Task: estimate the B3LYP-D4/C-PCM result for the second transition state in the aqueous oxidation of the Si-Ge bond of SiH2(OH)-GeH3 (a cluster model of SiGe) by peracetic acid with HF (3 further explicit waters, etchant at 1 mol/L, its parts already together, multistep oxidation; at this point: Si-O forms and H transfer).
Answer: length of the Si–Ge bond to the leaving group 2.421 angstrom, magnitude of the imaginary vibrational frequency 190 1/cm, Si-O distance (forming bond) 2.222 angstrom and angle between the forming bond and the leaving-group bond 79 deg